Simulation summary

* Pt2B (Fddd): DFT-r2SCAN interband ε_2 at 3 eV 13, interband ε_2 at 5 eV 8.9
* Al1 Bi1 Hf2 Pt2 (I-42d): DFT-r2SCAN bulk modulus B_0 141 GPa
* Al3 Cu2 Mn1 (P4/mmm): DFT-r2SCAN site-projected magnetic moment of Mn 3.02 Bohr magnetons
* Hf1 Zn2 Zr6 (P-1): DFT-r2SCAN total DOS at the Fermi energy calculated with SOC 1.02 per eV per atom, cohesive energy with SOC 4.76 eV/atom
* Fe4 Ge6 Hf1 (I-42m): DFT-r2SCAN total DOS at the Fermi energy calculated with SOC 0.06 per eV per atom
* Al1 Fe1 Mg1 O4 (P4122): DFT-HSE06 calculated E_g 3.39 eV
* K6U2Mo4O21 (P-1): DFT-r2SCAN formation energy per atom -2.53 eV/atom
* LiScCr2O8 (I-4m2): DFT-r2SCAN Sc 3d electron count per atom (filled states) 1.1, band center ε_3d − E_VBM of occupied Sc states -2.91 eV, Cr 3d electron count per atom (filled states) 3.9, band center ε_3d − E_VBM of occupied Cr states -3.92 eV, O 2p electron count per atom (filled states) 4.7, band center ε_2p − E_VBM of occupied O states -2.31 eV
* Co1 Ga5 Nb1 (P4/mmm): DFT-r2SCAN niobium 4d density of states at the Fermi energy per eV per niobium atom 1.13, cobalt 3d density of states at the Fermi energy per eV per cobalt atom 0.46, gallium 4s density of states at the Fermi energy per eV per gallium atom 0.049, gallium 4p density of states at the Fermi energy per eV per gallium atom 0.19
* Ga2 Mg3 Rh3 (Immm): DFT-r2SCAN rhodium 4d density of states at the Fermi energy per eV per rhodium atom 0.29, gallium 4s density of states at the Fermi energy per eV per gallium atom 0.034, gallium 4p density of states at the Fermi energy per eV per gallium atom 0.15
* Ca8 N4 Se1 (F-43m): DFT-r2SCAN bulk modulus B_0 53 GPa
* B1 Ca1 Ga2 Rh2 (P4/mmm): DFT-r2SCAN nearest-neighbour Rh–B distance 2.06 Å, smallest gallium–gallium separation d_min 2.51 Å, nearest-neighbour Ca–B distance 2.82 Å
* BaPdSn2 (Cmcm): DFT-r2SCAN intensity reflection coefficient at 450 nm 40 %, intensity reflection coefficient at 550 nm 44 %, intensity reflection coefficient at 633 nm 50 %, intensity reflection coefficient at 650 nm 51 %
* Cu1 Ga3 Nb2 (P63/mmc): DFT-r2SCAN volume 14.8 Å3/atom
* Mo10 P1 Si5 (I422): DFT-r2SCAN volume 14.1 Å3/atom
* B2 Cs1 Nb1 O6 (Pmn21): GW (G0W0 from r2SCAN) calculated E_g 5.81 eV